DFT results

KAl7Si2F30 (space group C2/c) / r2SCAN / Wulff-averaged surface energy 0.57 J/m2 / fraction of the Wulff shape covered by the predominant {hkl} family 57 % / Wulff shape flatness 2.48 / elongation of the Wulff shape 1.15 / equilibrium crystal shape (ECS) sphericity Ψ 0.72 / formation energy of a 5 nm nanoparticle -3.642 eV/atom
Sb25Te12 (space group P-3m1) / r2SCAN+D4 / heat of formation 0.0 eV/atom
ScHfN₂ (101̄4) surface (space group #166), slab: large / RPBE / E_ads(H) from RPBE -0.03 eV
BaNiO₂ (space group #63) / r2SCAN / net spin moment 0.0 μ_B/atom
barium metatantalate (space group #193) / r2SCAN / shear modulus 37 GPa / Young modulus 99 GPa
Gd₃SiO₅N (space group #36) / r2SCAN / theoretical density 7.23 g/cm^3 / cohesive energy E_c 6.83 eV/atom
Ti₃WC₄ (space group #221) / r2SCAN / net spin moment 0.0 μ_B/atom
AcNbO₄ (space group #13) / PBEsol / cell volume per atom 14 Å³/atom
Ca₂ThBrF₅ (space group #166), neutral Th vacancy (VTh) / r2SCAN+rVV10 / total magnetic moment change ΔM upon vacancy formation 0.00 μ_B
In₃Al₃SiS₈ (space group #5) / r2SCAN+rVV10 / heat of formation -0.9 eV/atom
Ta₂W₂C₃N (space group #35) / r2SCAN / net spin moment 0.0 μ_B/atom
HfSi₂P₄ (space group #166) / r2SCAN / cell volume per atom 21 Å³/atom
Ni₂Pd₄Pt₃ (space group #139) / r2SCAN / site magnetic moment (max.) 1.06 μ_B / saturation magnetization 0.43 T / absolute spin polarisation at the Fermi level 62 % / min(E_non-FM) − E_FM 15 meV per magnetic atom
BiZn₆Al₆Ir₅O₂₄ (space group #164) / r2SCAN / net spin moment 0.0 μ_B/atom
Ni₈Zn₃Ga₃Sn₁₀ (space group #160) / r2SCAN / cell volume per atom 18 Å³/atom
Pt₂SnBi (space group #59) / r2SCAN+rVV10 / cell volume per atom 21 Å³/atom
FeIrGaGe (110) surface (space group #216), slab: large / r2SCAN / meta-GGA (r2SCAN) adsorption energy for *F -0.73 eV
LaRuOsSi₂ (space group #119) / PBEsol / net spin moment 0.0 μ_B/atom
Na₂Cu(SO₄)₂ (001) surface (space group #2) / r2SCAN+U+rVV10 / γ_surf 0.2 J/m2
ScSBr (space group #59) / r2SCAN+rVV10 / theoretical density 3.43 g/cm^3 / energy above the lowest-energy combination of other phases -9 meV per atom / cohesive energy E_c 5.03 eV/atom
Sc₄Ir₃Sn (112) surface (space group #123) / RPBE / E_ads(N) from RPBE -0.71 eV
ordered Cd₀.₇₅Zn₀.₂₅O (space group #155) / DD-RSH-CAM with spin-orbit coupling / calculated E_g^dir − E_g (DD-RSH-CAM) 0.00 eV
Ba₂BiInS₅ (space group #62), Mg substituting for In (MgIn) / the study of a defect (r2SCAN+rVV10, against HSE06's band edges) / defect formation energy (DFE) with E_F at the center of the band gap, under defect-favoring growth conditions 0.01 eV
strontium zinc oxide (space group #62) / DD-r2SCANH with spin-orbit coupling / minimum direct energy gap less the fundamental gap with the dielectric-dependent hybrid DD-r²SCANH 0.00 eV
NaBaAgSiO4 (space group P212121), (110) surface / the study of adsorption in HSE06 (starting from r2SCAN's structures) / CO adsorption energy (HSE06) -0.27 eV
Lu₂ZrO₅ (space group #63) / r2SCAN / heat of formation -3.8 eV/atom
Ni₃PtGa₃Al (space group #146) / r2SCAN / cell volume per atom 13 Å³/atom
Pd₅Sb (space group #12) / r2SCAN / Wulff-averaged surface energy 1.35 J/m2 / fraction of the Wulff shape covered by the predominant {hkl} family 27 % / Wulff shape flatness 1.02 / elongation of the Wulff shape 1.01 / equilibrium crystal shape (ECS) sphericity Ψ 0.94 / formation energy of a 5 nm nanoparticle -0.145 eV/atom
ordered Ge₀.₂Si₀.₈C (space group #82) / r2SCAN+rVV10 / cell volume per atom 11 Å³/atom
SrTi₄Zn (0001) surface (space group #164) / r2SCAN+rVV10 / γ_surf 0.4 J/m2
KBa₃Sr₄Ir₄Ta₄O₂₄ (space group #111), neutral O vacancy (VO), O-rich / r2SCAN / formation enthalpy 4.5 eV
Cu₂Cd₂Zn₅GeS₁₀ (space group #5) / r2SCAN+rVV10 / cell volume per atom 20 Å³/atom